Simulation summary

At the one-shot HSE06 on r²SCAN+rVV10 orbitals and geometries level, a freestanding (010)-oriented brookite (Pbca) TiO2 film 7 cation layers thick (indexed on a 9.2 × 5.4 × 5.1 Å cell, bare) (remark: not checked against measurements; these methods wrongly put other TiO2 phases below rutile) shows an E − E_bulk(rutile, P42/mnm) of 147.5 meV per cation and a total energy of the uncleaved crystal relative to that of bulk rutile (space group P42/mnm) of -42.7 meV per cation.